Calculated properties

1. orthorhombic Ba2 F6 Pb1 (space group Immm, No. 71), +1.6% biaxial strain parallel to (010), zero out-of-plane strain: HSE06 mean nearest-neighbour (NN) spacing 2.639 angstrom, minimum first-shell distance around Pb 2.614 angstrom, longest center-to-vertex distance in the Pb coordination polyhedron 2.649 angstrom
2. orthorhombic Sr<sub>2</sub>SnO<sub>4</sub> (strontium orthostannate) (space group Cmce, No. 64), -3% biaxial strain parallel to (100), zero out-of-plane strain: HSE06 mean nearest-neighbour (NN) spacing 2.100 angstrom, minimum first-shell distance around O 2.014 angstrom, longest center-to-vertex distance in the O coordination polyhedron 2.018 angstrom
3. tetragonal Ga1 In3 Li4 (space group P4/mmm, No. 123), keeping the Mg<sub>4</sub>In<sub>3</sub>Ga lattice: r²SCAN mean nearest-neighbour (NN) spacing 3.039 angstrom, ⟨d<sub>NN</sub>⟩ (Li site, 12-fold coordination) 3.138 angstrom
4. orthorhombic Cd1 Hg4 S1 Te4 (space group Imm2, No. 44), keeping the MgHg<sub>4</sub>STe<sub>4</sub> lattice: r²SCAN mean nearest-neighbour (NN) spacing 2.751 angstrom, ⟨d<sub>NN</sub>⟩ (Cd site, 4-fold coordination) 2.700 angstrom
5. rhombohedral Bi1 Ge1 K1 (space group R3m, No. 160), keeping the KGeSb lattice: r²SCAN mean nearest-neighbour (NN) spacing 2.972 angstrom, ⟨d<sub>NN</sub>⟩ (Bi site, 3-fold coordination) 2.772 angstrom
6. α-tin monosulfide (space group Pnma, No. 62), +3% biaxial strain parallel to (100), zero out-of-plane strain: r²SCAN mean nearest-neighbour (NN) spacing 2.631 angstrom, minimum first-shell distance around Sn 2.631 angstrom, longest center-to-vertex distance in the Sn coordination polyhedron 2.667 angstrom
7. tetragonal Pt1 Rh3 (space group P4/mmm, No. 123), keeping the PtAu<sub>3</sub> lattice: r²SCAN mean nearest-neighbour (NN) spacing 2.829 angstrom, ⟨d<sub>NN</sub>⟩ (Rh site, 12-fold coordination) 2.866 angstrom
8. Lu4N2S2Se (space group C2/m), on the lattice of Y4N2S2Se: HSE06 mean nearest-neighbour (NN) spacing 2.354 angstrom, mean first-shell distance ⟨R⟩ for the Lu site 2.232 angstrom